When Sc₂NpO₆ [P4₂/mnm] is calculated with DFT (r2SCAN), the magnitude of the Np spin magnetic moment with spin-orbit coupling is 0.95 μ_B.
We ran DFT (r2SCAN) on Ba2In3Ge [Pmm2] and found that its ωp is 2.54 eV, its vF,rms is 4.58 ×10⁵ m/s, its bulk resistivity × electron mean free path is 36.0 ×10⁻¹⁶ Ω m², its lowest Drude plasma frequency is 2.30 eV, its largest principal plasma frequency is 2.75 eV and its ρ0λ along the best axis is 32.6 ×10⁻¹⁶ Ω m².
We ran r²SCAN shifted to the HSE06 gap on EuAlTeO₆ [P312] and found that its ordinary-ray index of refraction at a wavelength of 589 nm is 1.88 and its refractive index nc at 589 nm is 1.90.
When C12H28N4O2P2 [P-1] is calculated with r²SCAN+rVV10, the 24 component of the elastic stiffness tensor in Voigt notation is -1.6 GPa, the 25 component of the elastic stiffness tensor in Voigt notation is 0.3 GPa, the 26 component of the elastic stiffness tensor in Voigt notation is -1.5 GPa, the 34 component of the elastic stiffness tensor in Voigt notation is -2.3 GPa, the 35 component of the elastic stiffness tensor in Voigt notation is 1.4 GPa and the 36 component of the elastic stiffness tensor in Voigt notation is 0.8 GPa.
When Au₅Zn₆Ga [Cmmm] is calculated with DFT (r2SCAN), the Au 5d PDOS at EF (states/eV/Au atom) is 0.053, the Zn 3d PDOS at EF (states/eV/Zn atom) is 0.005, the Ga 4s PDOS at EF (states/eV/Ga atom) is 0.073 and the Ga 4p PDOS at EF (states/eV/Ga atom) is 0.36.
We ran DFT (r2SCAN) on Sr2Pt2Sn [Immm] and found that its closest Pt–Pt contact distance is 2.73 Å, its Pt–Sn nearest-neighbor distance is 2.75 Å and its Sr–Pt nearest-neighbor distance is 3.25 Å.
When Hg6As2Br2Cl [P-1] is calculated with r²SCAN+rVV10, the calculated E_gap is 0.00 eV.
We ran r²SCAN+rVV10 on Sn2SbTe [R-3m] and found that its calculated E_gap is 0.00 eV.